When V$_4$W (No. 87) is calculated with WC, the density of states within about 0.4 eV of the Fermi energy is 1.385 states/eV per atom.
When Ag$_2$CaP$_2$Sr (No. 164) is calculated with HSEsol, the computed E$_g$ is 0.7 eV.
When Ti6SnPb (Pm-3) (1 + 1 superlattice) is calculated with r2SCAN+rVV10, the formation energy from the elements is -0.2 eV atom⁻¹.
When FTl (No. 63) is calculated with r2SCAN+rVV10, the a is 3.614 angstrom, the cell parameter along the b axis is 12.96 angstrom, the unit-cell parameter c is 3.699 angstrom, the density ρ is 8.565 g/cm³, the mean nearest-neighbour distance is 2.436 angstrom and the average distance d$_{avg}$ from Tl to the 5 nearest atoms is 2.639 angstrom. Experiment gives FTl (Pbcm) a density of 8.23 g/cm³ (277 K).
When CoIr$_3$ (No. 139) is calculated with r²SCAN, the magnetization M is 0.6 μB/atom.
We ran r²SCAN on AgCuIrNb (No. 47) and found that its density ρ is 12.32 g/cm³, its mean nearest-neighbour distance is 2.616 angstrom, its a is 3.513 angstrom, its cell parameter along the b axis is 3.877 angstrom, its unit-cell parameter c is 4.517 angstrom and its average distance d$_{avg}$ from Ag to the 12 nearest atoms is 2.818 angstrom.
When CdHgSe2 (P4/nmm) (4 + 4 superlattice) is calculated with HSE, the computed E$_g$ is 0.0 eV.
When ordered YSn$_{0.5}$Ge$_{0.5}$ (No. 12) (4/4 superlattice) is calculated with r²SCAN, the volume is 25 Å3/atom.
We ran HSE on CoInSn (No. 127) (1/1 superlattice) and found that its formation energy from the elements is 0.2 eV atom⁻¹.
When CsErS$_2$ (No. 166) is calculated with HSE, the highest spin moment of any atom is 2.964 μB.
We ran GGA-PBEsol on MoAu3 (I4/mmm) and found that its a is 4.184 angstrom, its unit-cell parameter c is 7.551 angstrom, its density ρ is 17.25 g/cm³, its mean nearest-neighbour distance is 2.818 angstrom and its average distance d$_{avg}$ from Au to the 12 nearest atoms is 2.865 angstrom.
We ran r²SCAN on CuScSi (No. 194) and found that its computed E$_g$ is 0.0 eV.